First-principles data

copper (Cu) [#225], freestanding 0.72 nm thick membrane with (100) surface orientation, made, thickness: 4 atomic layers, adsorbate: N (ordered, top side only), coverage: 7.8 atoms/nm²; r2SCAN (remark: the adsorbed layer is unstable against desorbing as molecules); relaxed interlayer spacing d_1,2 (layers numbered from the top) 1.950 angstrom; relaxed interlayer spacing d_2,3 (layers numbered from the top) 1.806 angstrom; relaxed interlayer spacing d_3,4 (layers numbered from the top) 1.742 angstrom
dissociative electron capture by gaseous CFClBrI to give CClBrI⁻ and atomic fluorine; B2GP-PLYP-D3(BJ)//ωB97X-D3(BJ) (remark: not checked against measurements); thermochemical threshold at 0 K 2.07 eV
cyclo[C(CHCH₂)CHCHCHCHCH]* on Ru(101̄5); optB88-vdW//rev-vdW-DF2 (remark: the same calculation in rev-vdW-DF2 missed its lab check on binding energies); harmonic-oscillator adsorption free energy at 10 Pa, 200 °C -2.23 eV; harmonic-oscillator adsorption free energy at 10 Pa, 300 °C -1.93 eV; harmonic-oscillator adsorption free energy at 10 Pa, 400 °C -1.62 eV
antimony-doped tetragonal ZrO₂ (space group P42/nmc) with Sb on 18.8% of its cation sites and compensating vacancies on 4.69% of its O sites, 0 GPa, Zr₂₆Sb₆O₆₁ quasirandom supercell, single configuration; r2SCAN+rVV10 (remark: the tetragonal cell is distorted, and is tetragonal only on average); mean Born dynamical charge of Sb 4.26 e; mean Born dynamical charge of Zr 5.45 e; mean Born dynamical charge of O -2.74 e